DFT results

[DFT-r2SCAN] cubic LiMg₆ScO₈ in Fm3̄m, no. 225: electronic permittivity by r2SCAN = 3.21
[DFT-r2SCAN] Ga4Si2As2TeSe3 in P3m1: electronic permittivity by r2SCAN = 8.58
[DFT-r2SCAN] rhombohedral GeBrCl in R3m, no. 160: electronic permittivity by r2SCAN = 4.75
[DFT-r2SCAN] rhombohedral PbTiO₃ in R3m, no. 160: electronic permittivity by r2SCAN = 6.60; vs expt.: PbTiO3 (P4mm): electronic permittivity = 6.25
[DFT-r2SCAN] cubic RbRu(CN)₃ in Fm3̄m, no. 225: electronic permittivity by r2SCAN = 3.95
[DFT-r2SCAN] cubic Sr₂RuH₆ in Fm3̄m, no. 225: electronic permittivity by r2SCAN = 4.03
[DFT-r2SCAN] Lu2IBr5 in F222: electronic permittivity by r2SCAN = 2.60
[DFT-r2SCAN] rhombohedral MgGa₃ZrN₅ in R3m, no. 160: electronic permittivity by r2SCAN = 6.16
[DFT-r2SCAN] monoclinic KPS₂ in Cc, no. 9: electronic permittivity by r2SCAN = 4.16
[DFT-r2SCAN] trigonal GaGe₂AsH₂Cl₂ in P3m1, no. 156: electronic permittivity by r2SCAN = 6.28
[DFT-r2SCAN] BaSrGaNbO6 in F-43m: electronic permittivity by r2SCAN = 4.53
[DFT-r2SCAN] trigonal ThMo₂O₈ in P3̄m1, no. 164: electronic permittivity by r2SCAN = 3.52